Calculated properties

Si0.5Ge0.5(100)-(2×1), with one H on each dimer atom, after replacing 6.5 H per nm² by I, removal of one surface atom as GeI4(g), 1.23 nm² cell / r2SCAN+rVV10 (remark: not checked against measurements; an upper bound; one random arrangement of the alloy) / energy of removal at the most favourable site found, using surface ligands where any are needed: 6.20 eV
bare W(110), reaction Ru(dmbd)(CO)3 → Ru(dmbd)(CO)2* + CO* (Ru(dmbd)(CO)3 = tricarbonyl(2,3-dimethylbutadiene)ruthenium), 1.13 nm² cell / RPBE//r2SCAN+rVV10 (remark: r2SCAN+rVV10 missed its lab check on barriers) / reaction barrier from the adsorbed state: 0.46 eV / saddle-point energy relative to the isolated reactants: -1.97 eV